{"formula": "half-Heusler GdPtBi", "case": "species: H2", "xc": "r2SCAN", "exothermicity of the H2 uptake reaction [eV per molecule]": 0.00, "gravimetric H2 uptake in the first step [%]": 0.00}
{"formula": "Zr6NiSb2", "sg": "P-62m", "xc": "r2SCAN", "exothermicity of the H2 uptake reaction [eV per molecule]": 1.56, "gravimetric H2 uptake in the first step [%]": 0.55}
{"formula": "LaPtSb", "sg": "P63mc", "case": "species: H2", "xc": "r2SCAN", "exothermicity of the H2 uptake reaction [eV per molecule]": 0.51, "gravimetric H2 uptake in the first step [%]": 0.22}